Calculated properties

compound, symmetry, system, functional, result
Ru2 Si1, #225, -, HSE06 hybrid DFT, lowest optical phonon frequency at Γ (imaginary shown as negative) 159.4 cm-1
Ga1 K1 S4 Sn1, #82, "biaxial ε∥ = +1.5%, (001) plane", DFT (PBEsol), lowest optical phonon frequency at Γ (imaginary shown as negative) 68.74 cm-1; average high-frequency dielectric constant 4.894; static refractive index n(0) averaged over directions 2.212; extraordinary minus ordinary refractive index -0.071